First-principles data

Fe4Al3Si (P4/mmm), (103) surface
functional: r²SCAN
specific surface energy: 1.81 J m-2